{"compound": "HfTi2Si2", "space_group": "P4/mbm", "method": "r2SCAN", "elastic constant C11 [GPa]": 338, "elastic constant C12 [GPa]": 60.6, "elastic constant C13 [GPa]": 89.2, "elastic constant C33 [GPa]": 206, "elastic constant C44 [GPa]": 116, "elastic constant C66 [GPa]": 98.1}